First-principles data

- gaseous SiMe2(nBu), name: butyldimethylsilicon: G0W0@ωB97X-D3(BJ)//ωB97X-D3(BJ) (remark: not checked against measurements) binding energy of the occupied level numbered 13 from the HOMO, degenerate sets counted once 15.4 eV, binding energy of the occupied level numbered 14 from the HOMO, degenerate sets counted once 16.2 eV, binding energy of the occupied level numbered 15 from the HOMO, degenerate sets counted once 19.2 eV, binding energy of the occupied level numbered 16 from the HOMO, degenerate sets counted once 19.2 eV, binding energy of the occupied level numbered 17 from the HOMO, degenerate sets counted once 20.6 eV, binding energy of the occupied level numbered 18 from the HOMO, degenerate sets counted once 22.0 eV
- gaseous ZrCl(OEt), name: chloro(ethoxo)zirconium: G0W0@ωB97X-D3(BJ)//ωB97X-D3(BJ) (remark: not checked against measurements; a ground state's spin is unsure) binding energy of the occupied level numbered 13 from the HOMO, degenerate sets counted once 30.2 eV, binding energy of the occupied level numbered 14 from the HOMO, degenerate sets counted once 36.1 eV, binding energy of the occupied level numbered 15 from the HOMO, degenerate sets counted once 37.3 eV